DFT results

* gaseous MoCp(CO)(NO), name: carbonyl(cyclopentadienyl)(nitrosyl)molybdenum: B2GP-PLYP-D3(BJ)//ωB97X-D3(BJ) electronic energy of the triplet relative to the singlet 1.12 eV
* the gas-phase reaction BH2OH → BH2O + H: ωB97M-V//PBE0-D3(BJ) in PySCF (remark: not checked against measurements) reaction enthalpy at 298 K 416.2 kJ/mol
* bare Cu(100), ordered monolayer of the phosphonic acid C6H7O3P (R-PO(OH)2 → RPO3* + H2, R = phenyl), 4.51 molecules per nm², 2 per cell: rev-vdW-DF2 (remark: not checked against measurements) reaction energy per molecule (from the uncoated surface and the gas, negative if favourable) -1.33 eV, reaction energy per area (from the uncoated surface and the gas, negative if favourable) -6.0 eV/nm², work function of the uncoated surface 4.81 eV
* acetylacetone (enol) adsorbed on Ge(100)-(2×1), with one Cl on each dimer atom, coverage 0.78 per nm², intact: ωB97M-V//r²SCAN+rVV10 (remark: not checked against measurements) adsorption energy (negative if bound) -0.40 eV
* anatase-type TiO₂ with a clean exposed (101) plane, ordered monolayer of the phosphonic acid C11H25O3P (R-PO(OH)2 → RPO3H* + H*, R = undecyl, H* on a surface anion), 5.17 molecules per nm², 2 per cell: r²SCAN+rVV10 on rev-vdW-DF2 geometries (remark: this kind of calculation missed its lab check; such changes were mostly too negative; protons moved, so the layer isn't quite the equation's product) change in work function on coating (the step in the vacuum level, with no band bending) -1.43 eV
* non-crystalline In–Ga–Zn oxide with [In]:[Ga]:[Zn] = 1:1:2, Zn atom (bonded to 4 O; 2.31 Å from the defect) at an O vacancy holding two H (charge +2; as one H on metal and a hydroxyl; the missing O was bonded to 3 In and 1 Zn; nearest metals Zn at 1.9 Å, In at 2.0 Å, In at 2.3 Å, In at 2.9 Å and Zn at 3.7 Å): HSE06 on r²SCAN geometries (remark: such values missed their lab check; a learned potential made the glass) quadrupole coupling C_Q of ⁶⁷Zn -17.0 MHz
* zinc-blende AlAs, As vacancy (V_{As}), charge +1, atom: Al with 3 As at 2.46 Å, 2.4 Å from the defect: PBEsol ΔSCF on r²SCAN geometries (remark: such values missed their lab check, which had only other elements) core-level Al 2p binding-energy shift (relative to the perfect crystal) 0.42 eV
* HfO₂ (amorphous, 6.7 surface OH per nm²), surface Hf atom (bonded to 6 O, and to I of the adsorbate; 3.1 Å below the adsorbate-free surface's top heavy atom) beside intact adsorbed HfI4, coverage 0.84 per nm²: r²SCAN ΔSCF on r²SCAN+rVV10 geometries (remark: its lab check passed, but had no case like this; one small patch, and a learned potential made the glass; its calibration, in a metal, may not carry over; less sure for a transition metal in a compound) core-level Hf 4f7/2 binding energy (from the vacuum level of the adsorbate-free surface, calibrated to one measured line) 20.92 eV
* amorphous ternary oxide containing indium and gallium in a mole ratio of 2 to 1, In atom (bonded to 5 O and 1 H; to 6 O without the defect; 2.02 Å from the defect) at an O vacancy holding one H (charge -1; as H on metal; the missing O was bonded to 2 In and 1 Ga; nearest metals In at 1.8 Å, In at 2.2 Å, Ga at 2.9 Å, Ga at 3.2 Å and Ga at 3.2 Å): r2SCAN (remark: such values missed their lab check, which had only other elements; a learned potential made the glass; it may ionize in a larger cell; metals trap two of the electrons, and in HSE06 such forms are almost never as stable as charge +1) quadrupole coupling C_Q of ¹¹⁵In -231 MHz, field-gradient asymmetry η 0.78
* gaseous B2H6⁺, doublet, cation of: diborane: ωB97X-D3(BJ) lowest Hirshfeld spin population on one H atom 0.01, highest Hirshfeld spin population on one H atom 0.24
* gas-phase dissociative electron attachment e⁻ + InH2(tBu) → InH(tBu) + H⁻: CCSD(T)//ωB97X-D3(BJ) (remark: not checked against measurements) thermochemical threshold energy at 0 K 2.23 eV
* AlN(0001), with NH2 on three in four of the top Al atoms and NH3 on the rest, reaction N-H* + SiMe2(NMe2)2 → N-SiMe2(NMe2)* + HNMe2 (SiMe2(NMe2)2 = bis(dimethylamino)dimethylsilane), 1.00 nm² cell: optB88-vdW//r²SCAN+rVV10 (remark: not checked against measurements; includes a surface proton's move; the polar slab has an unscreened field) reaction energy (from the separated reactants to the adsorbed products) 0.17 eV, reaction energy (from the separated reactants to the separated products) 0.78 eV, desorption energy of the gaseous product 0.61 eV
* amorphous Ga-Zn oxide (Ga:Zn = 5:1), O atom (bonded to 2 Ga and 1 Zn; to 3 Ga and 1 Zn without the defect; 1.91 Å from the defect) at an O vacancy holding one H (charge +1; as H on metal; the missing O was bonded to 3 Ga; nearest metals Ga at 1.7 Å, Ga at 1.8 Å, Ga at 2.2 Å, Ga at 3.5 Å and Ga at 3.5 Å): r2SCAN (remark: such values missed their lab check; a learned potential made the glass) quadrupole coupling C_Q of ¹⁷O 5.61 MHz, field-gradient asymmetry η 0.54
* single Sn-for-Al substitution 2.1 Å under the mixed Al–Co termination of CoAl(110): RPBE on rescaled rev-vdW-DF2 geometries (remark: the same calculation in rev-vdW-DF2 missed its lab check on pure metals) substitution energy (Sn taken from solid α-Sn, Al returned to solid Al) 1.77 eV, segregation energy (from the like site 4.1 Å deep, negative if this site is favored) -0.19 eV
* an SnS-type monolayer of GeSe, at +4% strain along the armchair axis with the other axis held, relaxed from a polar start: LDA (remark: not checked against measurements) 2D stress along the armchair axis (positive if tensile) 1.15 N/m, 2D stress along the zigzag axis (positive if tensile) 0.92 N/m
* F-decorated O vacancy near the interface of amorphous HfO₂ on amorphous InGaZnO₄, 1.9 Å into the amorphous HfO2 from interface 1: r2SCAN (remark: one site in one model; includes a wider rearrangement of the stack; a lower structure may be missing; not checked against measurements) binding energy (positive if bound) relative to a free F atom (Fermi level at the VBM of amorphous InGaZnO4) 2.88 eV, binding energy (positive if bound) relative to a free F atom (Fermi level at mid-gap of amorphous InGaZnO4) 3.63 eV, binding energy (positive if bound) relative to a free F atom (Fermi level at the CBM of amorphous InGaZnO4) 4.39 eV
* cubic C in Fd3̄m, Be at a substitutional site (Be_{C}), net spin 1 μB at charge -1 and 0 μB at charge -2: HSE06 + one-dimensional multiphonon theory (remark: from an extrapolated curve; other routes probably dominate; such values missed their lab check badly, and real capture can be far faster) direct multiphonon capture cross-section at 300 K (hole capture at charge -2) 5.1e-21 cm², direct multiphonon capture cross-section at 150 K (hole capture at charge -2) 9.6e-21 cm², direct multiphonon capture cross-section at 450 K (hole capture at charge -2) 4.6e-21 cm², direct multiphonon capture coefficient at 300 K (hole capture at charge -2) 7.7e-14 cm³/s, activation energy of the capture cross-section near 300 K (hole capture at charge -2) -0.02 eV
* the aqueous equilibrium [Zr(H3SiO4)(OH)3(H2O)2] ⇌ [Zr(H3SiO4)(OH)4(H2O)]⁻ + H⁺, ligand, in any protonation state: silicate: ωB97M-V/C-PCM//B3LYP-D4 with no outer waters and a literature proton hydration energy (remark: the same calculation in ωB97M-V/SMD missed its lab check) pKa at 25 °C 7.7
* substitution step from [Ti(OH)₄(H₂O)₂] + HF to [TiF(OH)₃(H₂O)₂] + H₂O in water: ωB97M-V/SMD//B3LYP-D4 with no outer waters (remark: not checked against measurements, and ωB97M-V/SMD's mean absolute error on binding constants is 8.1 log units) log10 of the equilibrium constant at 25 °C 11.6, standard Gibbs energy of reaction at 25 °C -66.3 kJ/mol
* aqueous cleavage of the Si-Si bond of SiH3-SiH3 (a cluster model of silicon) by F⁻, 3 further explicit waters, etchant at 1 mol/L, associative path: r²SCAN-D4/SMD//B3LYP-D4 (remark: this method missed its lab check; no saddle was found, so a constrained structure stands in for it) Gibbs energy of the third transition state relative to the separated reactants (Si-O forms, 25 °C) 93.0 kJ/mol
* rutile GeO₂ in P4₂/mnm, Y incorporated on the Ge sublattice (Y_{Ge}), in its lowest form at each charge: HSE06 (remark: the supercell may bias an open shell's anisotropy; not checked against measurements) slope of the formation energy with tensile biaxial strain in the (001) plane (charge 0) -262 meV/%, slope of the formation energy with tensile strain under uniaxial stress along [100] (charge 0) -72 meV/%
* cubic NiSbZn in F4̄3m: RPBE (remark: not checked against measurements) electron-phonon coupling constant λ 0.353, transport electron-phonon coupling constant λ_tr 0.350, logarithmic average phonon energy ω_log 12.9 meV
* gas-phase dissociative ionization e⁻ + SiH(OMe)3 → Si(OMe)3 + H⁺ + 2 e⁻: CCSD(T)//ωB97X-D3(BJ) (remark: not checked against measurements) thermochemical threshold energy at 0 K 17.75 eV
* bare α-Al2O3(0001), Si atom (bonded to 2 H and 2 N, and to O of the surface) of intact adsorbed SiH2(NEt2)2, coverage 0.73 per nm²: HSE06 ΔSCF on r²SCAN+rVV10 geometries (remark: not checked against measurements; partly dissociated, with a bond stretched by over 18%) core-level Si 2p3/2 binding-energy shift (relative to Si bonded to 2 H and 2 N in gaseous SiH2(NEt2)2) 0.40 eV